formula  symmetry  case  theory  remark  result
GaMe3 adsorbed on Co(0001), with a full layer of H in fcc hollows  -  coverage 1.19 per nm², intact  vdW-DF2  not checked against measurements  adsorption energy (negative if bound) -0.47 eV
LuRu  Pm-3m, #221  -  PBEsol + Boltzmann transport  the same calculation in r2SCAN missed its lab check  phonon-limited resistivity at 295 K 9.14 μΩ cm; phonon-limited resistivity at 373 K 11.4 μΩ cm; phonon-limited resistivity at 673 K 18.6 μΩ cm
gas-phase dissociative electron attachment e⁻ + c-C3F6O → C3F5O (SMILES FC(F)(F)[C]1OC1(F)F) + F⁻  -  parent molecule: hexafluoropropylene oxide  CCSD(T)//ωB97X-D3(BJ)  not checked against measurements  thermochemical threshold energy at 0 K 1.71 eV
adsorbed iridium cluster of 6 atoms on the clean Ti-terminated TiN(111) surface  -  no reaction with the surface  r2SCAN+rVV10  this method missed its lab check; a larger cell may hold a lower, longer shape; the slab's magnetism may be an artefact  energy of the heaped or upright form less the flat-lying form 4.03 eV
Mo  Im-3m, #229  diffusion of interstitial hydrogen  RPBE on rescaled r2SCAN geometries  the same calculation in r2SCAN missed its lab check on activation energies  migration barrier for diffusion in three dimensions (without zero-point energy) 0.16 eV; migration barrier for diffusion in three dimensions (with zero-point energy from r2SCAN) 0.11 eV
gaseous Ru(allyl)2  -  name: bis(allyl)ruthenium  ωB97M-V//ωB97X-D3(BJ)  a ground state's spin is unsure  ground-state spin multiplicity 1
OH-terminated amorphous HfO2 (6.7 OH nm⁻²)  -  trichloro(cyclopentadienyl)hafnium adsorbed on a full inhibitor layer of (dimethylamino)trimethylsilane (bound by SiMe3(NMe2) + H* → SiC3H9* + C2H7N; 2.5 per nm²), less one molecule per cell,, surface cell area 1.19 nm²  transition-state theory on rev-vdW-DF2//r2SCAN+rVV10  not checked against measurements; one patch of a glass that a learned potential made; with estimated vibrations  Arrhenius activation energy of molecular desorption (250 °C) 0.98 eV; log10 of the rate constant of molecular desorption in s⁻¹ (150 °C) 8.2; log10 of the rate constant of molecular desorption in s⁻¹ (250 °C) 10.5; log10 of the rate constant of molecular desorption in s⁻¹ (350 °C) 12.0
Er-doped wurtzite GaN with Er on 16.7% of cation sites  -  no applied stress, one quasirandom Ga40Er8N48 supercell, lowest-energy route found for polarity inversion of 48 f.u., path unconstrained  r2SCAN+rVV10  not checked against measurements  switching barrier 95.3 meV per formula unit
AlSb  F-43m  slip by 1/6[11-2] on (111), in the glide set, under 2% compressive biaxial strain in the plane  DFT-r2SCAN  -  slip vector length 2.472 Å
the aqueous cleavage of the Zr-O bond of Zr(OH)3-OSi(OH)3 (a cluster model of a silicate of Zr) by water  -  3 further explicit waters, in pure water, hydrolysis  PBE0-D3(BJ)/SMD//B3LYP-D4  this method missed its lab check; the change with temperature is unreliable; the metal has fewer neighbors than in many solids, so may react far more easily than its film; the metal may hold too few waters; ωB97M-V's barriers on metals are below measured ones; forms with a further bridge, which can be much lower, were left out  log10 of the Eyring rate per bond in s⁻¹ (80 °C, in pure water) 6.2; log10 of the Eyring rate per bond in s⁻¹ (160 °C, in pure water) 7.2
tetragonal P42/nmc ZrO2 with Si substituting 18.8% of the cations  -  stress-free, Zr26Si6O64 SQS supercell, one configuration  DFT-HSE06  not checked against measurements; the tetragonal cell is distorted, and is tetragonal only on average  shortest edge of the pseudocubic cell 4.997 Å; middle edge of the pseudocubic cell 5.038 Å; longest edge of the pseudocubic cell 5.243 Å
TiO2 in the rutile structure  -  (101) film strained 50% of the way to the lattice of WO2, space group P1, the ideal rutile cell's axes  DFT-PBEsol  not checked against measurements  lattice constant a 4.620 Å; lattice constant b 4.742 Å; lattice constant c 2.924 Å; volume per formula unit 32.02 Å³; largest deviation of a cell angle from 90° 1.5 degrees